r2SCAN on r2SCAN+rVV10 geometries predicts that an F atom (in CH3F4W; bonded to W; accepting an H bond from O; one of 4 alike) of the adsorbed product of the step O-WF5* + AlMe3 → O-WMeF4* + AlMe2F (earlier: WF6 binds at O-H and loses F as HF) on α-cristobalite SiO2(101) slab with single (Q3) silanols at a coverage of 4.9 nm⁻² (coverage 0.61 per nm²) (remark: the product may have lower forms) has a Bader charge on F in the ground state of -0.62 e, a Bader charge of F with the core hole (hole charge included) of 0.03 e, a Bader electrons gained by the adsorbate upon core-hole creation (overestimates the charge transfer) of 0.18 and a spread of the F 1s initial-state shifts across like atoms (highest minus lowest) of 0.46 eV. binary-encounter-Bethe (BEB) theory on G0W0 levels//ωB97X-D3(BJ) predicts that gaseous Ti(CH2SiMe3)Cl3 (name: trichloro(trimethylsilylmethyl)titanium) (remark: not checked against measurements) has a total electron-impact ionization cross section at 12 eV of 0.458 Å², a total electron-impact ionization cross section at 15 eV of 3.90 Å², a total electron-impact ionization cross section at 20 eV of 11.2 Å², a total electron-impact ionization cross section at 30 eV of 21.0 Å², a total electron-impact ionization cross section at 50 eV of 28.3 Å² and a total electron-impact ionization cross section at 70 eV of 29.5 Å². HSE06 on r2SCAN geometries gives a Ga atom (bonded to 4 O; 2.92 Å from the defect) at an O vacancy holding one H (charge -1; as H on metal; the missing O was bonded to 1 In, 1 Ga and 2 Zn; nearest metals Zn at 1.6 Å, Zn at 1.8 Å, Ga at 2.2 Å, In at 2.3 Å and Zn at 2.6 Å) in amorphous indium gallium zinc oxide with an atomic ratio of In:Ga:Zn = 1:3:6 (remark: such values missed their lab check; a learned potential made the glass; it may ionize in a larger cell; metals trap two of the electrons, and in HSE06 such forms are almost never as stable as charge +1; the sign means little, as η is near 1) a ⁷¹Ga NMR quadrupolar coupling parameter C_Q of -14.2 MHz. DFT (r2SCAN) gives the Zr–N complex (Zr_Hf–N_i) in monoclinic HfO2 (space group No. 14) (charge -1, on the O site with 3 Hf at 2.04 to 2.14 Å, atom: N with 1 O at 1.51 Å, 2 Hf at 2.11 to 2.20 Å and 1 Zr at 2.22 Å, part of the defect) a ground-state Bader charge of N of -0.89 e. RPBE gives I bound to a monovacancy in Ni (space group No. 225) (ferromagnetic, vacancies in equilibrium, under 1 bar each of HI and H2, if no compound forms) (remark: not checked against measurements) a common logarithm of the equilibrium I-to-host atom ratio in solid solution at 100 °C of -43.1, a common logarithm of the equilibrium I-to-host atom ratio in solid solution at 400 °C of -26.2 and a common logarithm of the equilibrium I-to-host atom ratio in solid solution at 800 °C of -18.2. PBEsol on r2SCAN geometries predicts that Ti_W substitutional defect in amorphous W64B20N16 (mean over sites) (remark: not checked against measurements; a learned potential made the glass) has an E_f of the substitutional defect relative to bulk Ti and bulk W of -1.13 eV. RPBE//r2SCAN+rVV10 predicts that the reaction GeCl3* + H* → GeCl2* + HCl(g) (elimination from an adsorbed fragment; the group's Cl leaves with the other site's H, and its Ge atom bonds to that site) at two bonded surface atoms (Ge-GeCl3 and Ge-H) on otherwise H-covered Si(110) (1.25 nm² cell) (remark: not checked against measurements; the saddle may be that of another motion) has an energy barrier of 1.52 eV, an activation barrier for the reverse reaction, starting from the adsorbed products of 0.08 eV and an overall activation energy (maximum energy increase from any state to any later state, including desorption) of 1.52 eV. r2SCAN+rVV10 on rescaled rev-vdW-DF2 geometries gives inward diffusion of N at the Co/Si-terminated CoSi(100) surface (1.3 N atoms/nm², from its most stable site up to 2.15 Å deep to that 2.15 to 4.3 Å deep) (remark: not checked against measurements; the slab may have a lower magnetic state; a lower route may have been missed) an Ea (overall, without ZPE) of 1.93 eV. optB88-vdW//rev-vdW-DF2 predicts that Ir(CH2CHCH2)3 adsorbed on Ir(211) precovered with 7.7 NH per nm² (1.82 nm² cell) (remark: a rough estimate, and no saddle) has a ΔE_pen of the molecule through the layer, relative to the free gas-phase molecule of 0.06 eV. DFT (r2SCAN) predicts that the vacancy–H complex (Va_C–H_i) in 4H-SiC (space group No. 186) (on the quasi-cubic site of C, net spin 0 μB at charge +1 and 1 μB at charge 0) (remark: such barriers missed their lab check, and real ones can be far lower) has a Marcus electron-capture barrier, q = +1 of 0.25 eV, an Eb,p (classical, CC diagram, q = 0 before capture) of 0.79 eV and a Marcus barrier height for hole trapping at the defect with charge 0 of 0.74 eV. DFT-PBEsol gives the band of the bend of OH bonded to two Al (the highest in wavenumber of 3 such; 5 modes per cell) at the reacting site before the step Ru(dmbd)(CO)3 → Ru(dmbd)(CO)2* + CO (dmbd = 2,3-dimethylbutadiene) on hydroxylated α-Al2O3(0001) surface with 15.3 bridging OH groups per nm² (1.4 nm² cell) (remark: not checked against measurements) an IIR per cell (E ⊥ surface) of 32 km/mol. hybrid DFT (HSE06) predicts that C on O's site next to Ga on In's site in bixbyite In2O3 (space group Ia-3) (charge +3, spin 1/2, on the In site with 6 O at a mean 2.19 Å, about C1 symmetry, nucleus: C with 2 O at 1.27 Å and 1 Ga at 1.91 Å, part of the defect, 4.35 Å from the atom with the most spin) (remark: probably depends on the cell's size) has an A_iso(¹³C) of 14.3 MHz, a ¹³C anisotropic hyperfine parameter b (A∥ = a + 2b) of 2.67 MHz, an integrated spin magnetization in the atom's Voronoi volume of 0.025 electrons, a s-orbital spin population in the atom's PAW sphere of 0.002 electrons and a p-orbital spin population in the atom's PAW sphere of 0.010 electrons.